## interstitial H in amorphous In-Ga-Zn oxide (In:Ga:Zn = 1:3:6), mean over sites
DFT-r2SCAN results
remark: a learned potential made the glass; not checked against measurements; leaves out levels buried in the valence band, so may be too shallow; some of its traps are shallow in r2SCAN, and may ionise in a larger cell
filled Kohn-Sham defect level relative to the conduction band minimum (charge -1, as a hydroxyl beside two trapped electrons): -0.44 eV

## O vacancy occupied by a single H atom in amorphous In-Ga-Zn-O (In:Ga:Zn = 5:1:6), mean over sites
DD-PBE0 results
remark: a learned potential made the glass; not checked against measurements; leaves out levels buried in the valence band, so may be too shallow; some of its traps are shallow in r2SCAN, and may ionise in a larger cell
occupied defect-state KS energy minus CBM energy, charge -1: -1.24 eV

## V_O filled by one H in amorphous Ga-Zn-O, Ga:Zn = 5:1, mean over sites
DD-PBE0 results
remark: a learned potential made the glass; not checked against measurements; leaves out levels buried in the valence band, so may be too shallow
occupied defect-state KS energy minus CBM energy, charge -1: -3.11 eV

## V_O filled by one H in amorphous Ga-Zn-O, Ga:Zn = 1:2, mean over 3 sites with 4 Zn around the site
DFT-HSE06 results
remark: a learned potential made the glass; not checked against measurements; leaves out levels buried in the valence band; some of its traps are shallow in r2SCAN, and may ionise in a larger cell
occupied defect-state KS energy minus CBM energy, charge -1: -0.77 eV